Calculated properties

* cubic CaS (100) on top of tetragonal ThOS (001): r²SCAN+rVV10 work of separation 1.01 J/m², shortest distance across 2.70 Å, interface dipole -1.29 eV
* CuZn (110)/corundum-structured Al2O3 (11−20): r²SCAN+rVV10 (remark: this method failed a lab check: a work of adhesion's change between two substrates) work of separation 1.00 J/m², work of adhesion (at most twice the metal's surface energy) 1.00 J/m², contact angle 112 degrees
* orthorhombic K2SO4 (001) on top of hexagonal Si3N4 (10-10): r²SCAN+rVV10 work of separation 1.35 J/m², shortest distance across 1.83 Å, interface dipole -3.81 eV
* Fm-3m ZrO2(110) on F-43m TiPtGe(110): r²SCAN+rVV10 work of separation 2.15 J/m², shortest distance across 1.78 Å, interface dipole -1.88 eV
* Mn5Si3-type Ti5Si3 (0001) on top of cubic HfO2 (111): r²SCAN+rVV10 (remark: this method failed a lab check: work of separation) work of separation 1.74 J/m²
* rhombohedral Sb (0001) on top of tetragonal Bi2O2Se (103): r²SCAN+rVV10 (remark: this method failed a lab check: work of separation) work of separation 0.432 J/m²
* rhombohedral Ga2O3 (0001) on top of hexagonal MoS2 (0001): r²SCAN+rVV10 work of separation 0.484 J/m², shortest distance across 2.72 Å, interface dipole 0.660 eV
* tetragonal BaHfN2 (001) on top of monoclinic Ga2O3 (100): r²SCAN+rVV10 work of separation 0.944 J/m², shortest distance across 2.02 Å, interface dipole -2.72 eV
* cubic SrTiO3 (110) on top of rhombohedral B6As (01-12): r²SCAN+rVV10 work of separation 2.55 J/m², shortest distance across 1.44 Å, interface dipole -1.56 eV
* orthorhombic ZrPtGe (100) on top of fcc Cu (100), coincidence cell 4: r²SCAN+rVV10 work of separation 3.25 J/m², shortest distance across 2.56 Å, contact potential -0.933 eV
* cubic Pd3Sn (111) on top of orthorhombic SiSe2 (100): r²SCAN+rVV10 (remark: this method failed a lab check: work of separation) work of separation 0.460 J/m²
* body-centered cubic Li (100) on top of tetragonal Hf3Ge (100), coincidence cell 2: r²SCAN+rVV10 work of separation 1.91 J/m², shortest distance across 2.54 Å, contact potential -1.15 eV
* Fm-3m Cu(110) on P63/mmc Mg3BN3(10-12): r²SCAN+rVV10 (remark: this method failed a lab check: work of separation) work of separation 1.58 J/m²
* cubic TiN (100) on top of tetragonal SmSF (001): r²SCAN+rVV10 (remark: this method failed a lab check: work of separation) work of separation 0.701 J/m²
* rhombohedral AlF3 (0001) on top of tetragonal CdAs2 (100): r²SCAN+rVV10 work of separation 0.674 J/m², shortest distance across 2.21 Å, interface dipole 3.00 eV
* Bi (0001)/Mo2C (111): r²SCAN+rVV10 work of separation 1.92 J/m², work of adhesion (at most twice the metal's surface energy) 0.622 J/m², contact angle 0 degrees, spacing 1.42 Å